Computed values

With DFT-PBEsol, we obtain for rhombohedral Sc₅Hf₃N₈ (R3̄m) a density of states within about 0.4 eV of the Fermi level of 0.199 states/eV per atom.